First-principles data

We ran DFT-r2SCAN on IrNiMnV (Pmmm) and found that its rigidity modulus is 95.7 GPa, its Young's modulus is 247 GPa, its negative ratio of transverse to axial strain is 0.29, its density is 11.6 g/cc, its B is 194 GPa and its AU is 1.1.